compound	symmetry	system	functional	calculated maximum bandgap in the neighbourhood of the Fermi energy [eV]	calculated gap between the highest occupied and lowest unoccupied levels [eV]
Ba2Se3	#36	neutral Se self-interstitial, 30-site supercell	r2SCAN	1.569	1.569
Cd3ZnSeTe3	Pmm2	-	CAM-B3LYP	4.008	4.008